Calculated properties

1. a-Ga-Zn-O (cation ratio Ga:Zn = 1:5), Zn atom (neighbours O at 1.95, 1.95, 2.03 and 2.06 Å; nearest metal Ga at 2.72 Å; 4.51 Å from the defect) at interstitial H (charge 0; as H on metal; nearest metals Zn at 1.7 Å, Zn at 1.8 Å, Zn at 3.0 Å, Zn at 3.2 Å and Zn at 3.3 Å): LAK on r2SCAN geometries (remark: a learned potential made the glass; this form is never the stable one in HSE06) N$_s$↑ − N$_s$↓ in the atom's PAW sphere -0.001 electrons, p-electron spin moment of the atom within its PAW sphere -0.001 electrons, net spin of d character in the atom's projector augmented-wave sphere 0.004 electrons
2. a-InGaZnO (In:Ga:Zn = 1:1:2), O atom (neighbours Ga at 1.83 Å (which has 3 O), Zn at 1.94 Å (4 O), Zn at 1.97 Å (4 O); 2.73 Å from the defect) at an O vacancy (charge +1; the missing O was bonded to 1 In, 1 Ga and 2 Zn; nearest metals Zn at 1.8 Å, Ga at 1.9 Å, In at 2.2 Å, Zn at 2.4 Å and In at 3.4 Å): r2SCAN (remark: a learned potential made the glass; it may ionize in a larger cell; this form is never the stable one in HSE06) N$_s$↑ − N$_s$↓ in the atom's PAW sphere 0.006 electrons, p-electron spin moment of the atom within its PAW sphere 0.057 electrons
3. a-InGaZnO (In:Ga:Zn = 1:4:1), O atom (neighbours Ga at 1.82 Å (which has 4 O), Ga at 1.94 Å (5 O), Ga at 1.95 Å (4 O); 4.22 Å from the defect) at an O vacancy holding one H (charge 0; as H on metal; the missing O was bonded to 1 In and 3 Ga; nearest metals Ga at 1.8 Å, Ga at 2.0 Å, Ga at 2.4 Å, In at 2.5 Å and Ga at 3.3 Å): LAK on r2SCAN geometries (remark: a learned potential made the glass; this form is never the stable one in HSE06) N$_s$↑ − N$_s$↓ in the atom's PAW sphere 0.009 electrons, p-electron spin moment of the atom within its PAW sphere 0.063 electrons
4. a-InGaZnO (In:Ga:Zn = 2:2:1), Ga atom (neighbours O at 1.80, 1.91, 2.02, 2.03 and 2.04 Å; nearest metal Ga at 2.82 Å; 3.0 Å from the defect) at interstitial H (charge 0; as H on metal; nearest metals Zn at 2.0 Å, Zn at 2.1 Å, Ga at 2.8 Å, Zn at 2.9 Å and Ga at 3.0 Å): LAK on r2SCAN geometries (remark: a learned potential made the glass; this form is never the stable one in HSE06) N$_s$↑ − N$_s$↓ in the atom's PAW sphere -0.002 electrons, p-electron spin moment of the atom within its PAW sphere -0.001 electrons, net spin of d character in the atom's projector augmented-wave sphere 0.001 electrons
5. a-InGaZnO (In:Ga:Zn = 2:1:2), O atom (neighbours In at 2.05 Å (which has 4 O), Zn at 2.06 Å (4 O), In at 2.16 Å (5 O), In at 2.38 Å (6 O); 2.68 Å from the defect) at interstitial H (charge 0; as H on metal; nearest metals Zn at 1.7 Å, Ga at 3.0 Å, Zn at 3.4 Å, In at 3.4 Å and In at 3.5 Å): LAK on r2SCAN geometries (remark: a learned potential made the glass; the structure isn't a minimum in HSE06; this form is never the stable one in HSE06) N$_s$↑ − N$_s$↓ in the atom's PAW sphere 0.004 electrons, p-electron spin moment of the atom within its PAW sphere 0.077 electrons
6. low-density a-InGaZnO$_4$ model with ρ = 4.75 g·cm⁻³, In atom (neighbours O at 2.10, 2.13, 2.23 and 2.33 Å; nearest metal Ga at 2.91 Å; 1.97 Å from the defect) with the most spin in its sphere at an O vacancy (charge +1; the missing O was bonded to 2 In and 1 Ga; nearest metals Ga at 1.9 Å, In at 2.0 Å, In at 2.5 Å, Ga at 3.3 Å and In at 3.7 Å): r2SCAN (remark: a learned potential made the glass; this form is never the stable one in HSE06) N$_s$↑ − N$_s$↓ in the atom's PAW sphere 0.080 electrons, p-electron spin moment of the atom within its PAW sphere 0.059 electrons, net spin of d character in the atom's projector augmented-wave sphere 0.012 electrons
7. a-InGaZnO (In:Ga:Zn = 1:3:2), Zn atom (neighbours O at 1.86 and 1.89 Å; nearest metal Ga at 2.79 Å; 1.39 Å from the defect) at an O vacancy holding one H (charge 0; as H on metal; the missing O was bonded to 2 Ga and 1 Zn; nearest metals Zn at 1.4 Å, Ga at 1.9 Å, Ga at 2.3 Å, Zn at 3.1 Å and Zn at 3.7 Å): LAK on r2SCAN geometries (remark: a learned potential made the glass; this form is never the stable one in HSE06) N$_s$↑ − N$_s$↓ in the atom's PAW sphere 0.041 electrons, p-electron spin moment of the atom within its PAW sphere 0.057 electrons, net spin of d character in the atom's projector augmented-wave sphere 0.019 electrons
8. a-InGaZnO (In:Ga:Zn = 5:1:3), H atom (neighbours Ga at 1.68 Å (which has 3 O), In at 2.13 Å (5 O); nearest O at 2.74 and 2.75 Å) at an O vacancy holding one H (charge 0; as H on metal; the missing O was bonded to 2 In, 1 Ga and 1 Zn; nearest metals Ga at 2.0 Å, In at 2.1 Å, In at 2.2 Å, Zn at 2.4 Å and In at 3.4 Å): LAK on r2SCAN geometries (remark: a learned potential made the glass; this form is never the stable one in HSE06) N$_s$↑ − N$_s$↓ in the atom's PAW sphere 0.020 electrons
9. a-Ga-Zn-O (cation ratio Ga:Zn = 1:2), Zn atom (neighbours O at 1.92, 1.97, 2.03 and 2.03 Å; nearest metal Zn at 2.85 Å; 5.23 Å from the defect) at an O vacancy (charge +1; the missing O was bonded to 1 Ga and 3 Zn; nearest metals Ga at 2.0 Å, Zn at 2.2 Å, Zn at 2.3 Å, Zn at 2.7 Å and Zn at 3.3 Å): r2SCAN (remark: a learned potential made the glass; this form is never the stable one in HSE06) N$_s$↑ − N$_s$↓ in the atom's PAW sphere 0.002 electrons, p-electron spin moment of the atom within its PAW sphere 0.001 electrons, net spin of d character in the atom's projector augmented-wave sphere 0.000 electrons
10. amorphous In-Ga oxide (In:Ga = 2:1), Ga atom (neighbours O at 1.82, 1.84, 1.84 and 1.88 Å; nearest metal In at 3.05 Å; 4.82 Å from the defect) at an O vacancy (charge +1; the missing O was bonded to 2 In and 2 Ga; nearest metals Ga at 1.8 Å, Ga at 1.9 Å, In at 2.6 Å, In at 2.9 Å and Ga at 3.4 Å): LAK on r2SCAN geometries (remark: a learned potential made the glass; this form is never the stable one in HSE06) N$_s$↑ − N$_s$↓ in the atom's PAW sphere 0.004 electrons, p-electron spin moment of the atom within its PAW sphere 0.005 electrons, net spin of d character in the atom's projector augmented-wave sphere 0.001 electrons
11. amorphous In-Ga oxide (In:Ga = 3:1), O atom (neighbours In at 2.08 Å (which has 4 O), In at 2.09 Å (4 O), In at 2.18 Å (6 O); 2.89 Å from the defect) at an O vacancy holding one H (charge 0; as H on metal; the missing O was bonded to 2 In and 1 Ga; nearest metals In at 2.0 Å, In at 2.1 Å, In at 3.4 Å, In at 3.5 Å and In at 3.7 Å): r2SCAN (remark: a learned potential made the glass; this form is never the stable one in HSE06) N$_s$↑ − N$_s$↓ in the atom's PAW sphere 0.011 electrons, p-electron spin moment of the atom within its PAW sphere 0.130 electrons
12. a-In-Zn-O (cation ratio In:Zn = 1:3), In atom (neighbours O at 2.05, 2.07, 2.12, 2.28 and 2.29 Å; nearest metal Zn at 3.07 Å; 4.7 Å from the defect) at an O vacancy (charge +1; the missing O was bonded to 4 Zn; nearest metals Zn at 1.7 Å, Zn at 2.0 Å, Zn at 2.4 Å, Zn at 2.5 Å and Zn at 3.4 Å): HSE06 on r2SCAN geometries (remark: a learned potential made the glass; this form is never the stable one in HSE06) N$_s$↑ − N$_s$↓ in the atom's PAW sphere 0.005 electrons, p-electron spin moment of the atom within its PAW sphere 0.004 electrons, net spin of d character in the atom's projector augmented-wave sphere 0.001 electrons
13. a-InGaZnO (In:Ga:Zn = 1:2:1), O atom (neighbours Ga at 1.83 Å (which has 3 O), Zn at 1.99 Å (4 O), In at 2.12 Å (5 O); 2.9 Å from the defect) at an O vacancy holding one H (charge 0; as H on metal; the missing O was bonded to 1 In, 2 Ga and 1 Zn; nearest metals Ga at 1.7 Å, In at 1.8 Å, Ga at 2.1 Å, Zn at 2.6 Å and Zn at 3.6 Å): LAK on r2SCAN geometries (remark: a learned potential made the glass; this form is never the stable one in HSE06) N$_s$↑ − N$_s$↓ in the atom's PAW sphere 0.004 electrons, p-electron spin moment of the atom within its PAW sphere 0.057 electrons
14. a-In-Zn-O (cation ratio In:Zn = 5:1), In atom (neighbours O at 2.10, 2.12, 2.19, 2.19 and 2.29 Å; nearest metal Zn at 3.01 Å; 3.67 Å from the defect) at an O vacancy (charge +1; the missing O was bonded to 4 In; nearest metals In at 1.9 Å, In at 2.1 Å, In at 2.4 Å, In at 2.9 Å and In at 3.7 Å): HSE06 on r2SCAN geometries (remark: a learned potential made the glass; it may ionize in a larger cell; this form is never the stable one in HSE06) N$_s$↑ − N$_s$↓ in the atom's PAW sphere 0.002 electrons, p-electron spin moment of the atom within its PAW sphere 0.000 electrons, net spin of d character in the atom's projector augmented-wave sphere 0.000 electrons
15. a-InGaZnO (In:Ga:Zn = 4:1:1), O atom (neighbours Zn at 1.94 Å (which has 4 O), In at 2.11 Å (5 O), In at 2.17 Å (6 O), In at 2.17 Å (6 O); 2.59 Å from the defect) at interstitial H (charge 0; as H on metal; nearest metals Zn at 1.7 Å, In at 2.7 Å, In at 2.7 Å, In at 2.8 Å and In at 3.0 Å): r2SCAN (remark: a learned potential made the glass; this form is never the stable one in HSE06) N$_s$↑ − N$_s$↓ in the atom's PAW sphere 0.003 electrons, p-electron spin moment of the atom within its PAW sphere 0.051 electrons
16. amorphous In2O3, O atom (neighbours In at 2.16 Å (which has 5 O), In at 2.19 Å (5 O), In at 2.19 Å (3 O), In at 2.29 Å (5 O); 3.61 Å from the defect) at an O vacancy holding one H (charge 0; as H on metal; the missing O was bonded to 3 In; nearest metals In at 2.1 Å, In at 2.5 Å, In at 2.5 Å, In at 3.3 Å and In at 3.6 Å): HSE06 on r2SCAN geometries (remark: a learned potential made the glass; it may ionize in a larger cell; this form is never the stable one in HSE06) N$_s$↑ − N$_s$↓ in the atom's PAW sphere 0.007 electrons, p-electron spin moment of the atom within its PAW sphere 0.042 electrons
17. a-In-Ga-O (cation ratio In:Ga = 1:5), Ga atom (neighbours O at 1.83 and 1.85 Å; H at 1.58 Å; nearest metal In at 3.11 Å; 1.58 Å from the defect) at an O vacancy holding one H (charge 0; as H on metal; the missing O was bonded to 3 Ga; nearest metals Ga at 1.8 Å, Ga at 2.1 Å, Ga at 2.3 Å, Ga at 3.2 Å and Ga at 3.3 Å): HSE06 on r2SCAN geometries (remark: a learned potential made the glass; it may ionize in a larger cell; this form is never the stable one in HSE06) N$_s$↑ − N$_s$↓ in the atom's PAW sphere 0.037 electrons, p-electron spin moment of the atom within its PAW sphere 0.071 electrons, net spin of d character in the atom's projector augmented-wave sphere 0.012 electrons
18. a-InGaZnO (In:Ga:Zn = 1:1:4), Zn atom (neighbours O at 1.99, 2.00, 2.01 and 2.04 Å; H at 1.70 Å; nearest metal Zn at 3.02 Å; 1.7 Å from the defect) at interstitial H (charge 0; as H on metal; nearest metals Zn at 1.7 Å, Zn at 1.7 Å, Zn at 3.3 Å, Ga at 3.4 Å and In at 3.5 Å): HSE06 on r2SCAN geometries (remark: a learned potential made the glass; the structure isn't a minimum in HSE06; this form is never the stable one in HSE06) N$_s$↑ − N$_s$↓ in the atom's PAW sphere -0.017 electrons, p-electron spin moment of the atom within its PAW sphere -0.005 electrons, net spin of d character in the atom's projector augmented-wave sphere 0.092 electrons
19. amorphous In-Zn oxide (In:Zn = 1:5), In atom (neighbours O at 2.11, 2.13, 2.19 and 2.19 Å; nearest metal Zn at 3.05 Å; 1.94 Å from the defect) with the most spin in its sphere at an O vacancy (charge +1; the missing O was bonded to 3 In; nearest metals In at 1.9 Å, In at 2.2 Å, In at 2.9 Å, Zn at 3.1 Å and Zn at 3.2 Å): HSE06 on r2SCAN geometries (remark: a learned potential made the glass; it may ionize in a larger cell; this form is never the stable one in HSE06) N$_s$↑ − N$_s$↓ in the atom's PAW sphere 0.072 electrons, p-electron spin moment of the atom within its PAW sphere 0.044 electrons, net spin of d character in the atom's projector augmented-wave sphere 0.013 electrons
20. a-Ga-Zn-O (cation ratio Ga:Zn = 2:1), Ga atom (neighbours O at 1.84, 1.90 and 1.91 Å; nearest metal Ga at 2.82 Å; 1.92 Å from the defect) with the most spin in its sphere at an O vacancy holding one H (charge 0; as H on metal; the missing O was bonded to 3 Ga; nearest metals Ga at 1.7 Å, Ga at 1.9 Å, Ga at 2.2 Å, Zn at 3.1 Å and Ga at 3.1 Å): HSE06 on r2SCAN geometries (remark: a learned potential made the glass; this form is never the stable one in HSE06) N$_s$↑ − N$_s$↓ in the atom's PAW sphere 0.127 electrons, p-electron spin moment of the atom within its PAW sphere 0.107 electrons, net spin of d character in the atom's projector augmented-wave sphere 0.009 electrons
21. a-InGaZnO (In:Ga:Zn = 2:3:1), Ga atom (neighbours O at 1.84, 1.86, 1.94 and 1.96 Å; nearest metal In at 2.99 Å; 2.01 Å from the defect) at an O vacancy (charge +1; the missing O was bonded to 1 In and 2 Ga; nearest metals Ga at 1.8 Å, Ga at 2.0 Å, In at 2.3 Å, Ga at 3.4 Å and Zn at 3.6 Å): LAK on r2SCAN geometries (remark: a learned potential made the glass; this form is never the stable one in HSE06) N$_s$↑ − N$_s$↓ in the atom's PAW sphere 0.009 electrons, p-electron spin moment of the atom within its PAW sphere 0.013 electrons, net spin of d character in the atom's projector augmented-wave sphere 0.009 electrons
22. amorphous Ga-Zn oxide (Ga:Zn = 1:1), Zn atom (neighbours O at 1.96, 1.96 and 1.99 Å; nearest metal Zn at 2.95 Å; 1.91 Å from the defect) with the most spin in its sphere at an O vacancy (charge +1; the missing O was bonded to 2 Ga and 1 Zn; nearest metals Zn at 1.9 Å, Ga at 2.1 Å, Ga at 2.3 Å, Ga at 3.2 Å and Zn at 3.2 Å): r2SCAN (remark: a learned potential made the glass; it may ionize in a larger cell; this form is never the stable one in HSE06) N$_s$↑ − N$_s$↓ in the atom's PAW sphere 0.094 electrons, p-electron spin moment of the atom within its PAW sphere 0.056 electrons, net spin of d character in the atom's projector augmented-wave sphere -0.006 electrons
23. a-InGaZnO (In:Ga:Zn = 3:2:1), In atom (neighbours O at 2.07, 2.09, 2.14, 2.14 and 2.23 Å; nearest metal Ga at 3.11 Å; 4.77 Å from the defect) at an O vacancy (charge +1; the missing O was bonded to 1 In, 1 Ga and 2 Zn; nearest metals Ga at 1.9 Å, Zn at 2.2 Å, Zn at 2.2 Å, In at 2.4 Å and In at 3.5 Å): LAK on r2SCAN geometries (remark: a learned potential made the glass; it may ionize in a larger cell; this form is never the stable one in HSE06) N$_s$↑ − N$_s$↓ in the atom's PAW sphere 0.003 electrons, p-electron spin moment of the atom within its PAW sphere 0.003 electrons, net spin of d character in the atom's projector augmented-wave sphere 0.002 electrons
24. amorphous In-Zn oxide (In:Zn = 1:2), H atom (neighbours Zn at 1.62 Å (which has 3 O), Zn at 1.64 Å (3 O); nearest O at 2.60 and 2.81 Å) at an O vacancy holding one H (charge 0; as H on metal; the missing O was bonded to 3 Zn; nearest metals Zn at 1.6 Å, Zn at 1.7 Å, Zn at 2.8 Å, Zn at 3.1 Å and In at 3.2 Å): LAK on r2SCAN geometries (remark: a learned potential made the glass; this form is never the stable one in HSE06) N$_s$↑ − N$_s$↓ in the atom's PAW sphere 0.002 electrons